Mo2C in P-3m1; HSEsol; theoretical bandgap 0.00 eV; vs observed: Mo2C (phase not stated): band gap = 0 eV (a metal, no gap)
cubic GaY<sub>3</sub>C in Pm-3m, #221; LDA; theoretical bandgap 0.00 eV
orthorhombic Ga<sub>3</sub>AsSb<sub>2</sub> in F222, #22; r²SCAN+SOC; theoretical bandgap 0.00 eV
tetragonal PtCo<sub>2</sub>Ti in P4/mmm, #123; PBEsol+DMFT; theoretical bandgap 0.00 eV
La2MgPb in Fm-3m; PBEsol; theoretical bandgap 0.00 eV
chromium thiochloride, nanosheet, bilayer, parallel stacking, Cl over Cl; HISS; theoretical bandgap 2.81 eV
orthorhombic Co<sub>2</sub>Fe<sub>3</sub>Mn<sub>3</sub> in Pmm2, #25, superlattice with a 1 + 1 repeat; HSE12; theoretical bandgap 0.00 eV
trigonal Cu<sub>2</sub>Co<sub>2</sub>NbTi in P-3m1, #164; r2SCAN; theoretical bandgap 0.00 eV
BSe, sheet, two layers, turned 180°, Se over B; MS-B86bl; theoretical bandgap 2.70 eV
Ag4Si2TeSSe4 in Pmc21, 2 + 2 superlattice; HSE06; theoretical bandgap 1.38 eV
WV4Al in F-43m; HSE06; theoretical bandgap 0.00 eV
tetragonal Sr<sub>2</sub>OTe in P4/nmm, #129; HSE06 (remark: doubtful: two programs disagree under PBEsol); theoretical bandgap 2.84 eV
SnO in Pmn21; HSE06; theoretical bandgap 2.07 eV; vs observed: SnO (P4/nmm): band gap = 0.7 eV
CaHfSb2 in R-3m; r2SCAN; theoretical bandgap 0.00 eV
MgCu2-type Al<sub>2</sub>Sc; WC; theoretical bandgap 0.00 eV; vs observed: band gap = 0 eV (C15 (Cu2Mg type), a metal, no gap)
monoclinic ZrHfMg in P2<sub>1</sub>/m, #11, superlattice with a 2 + 2 repeat; HSE03; theoretical bandgap 0.00 eV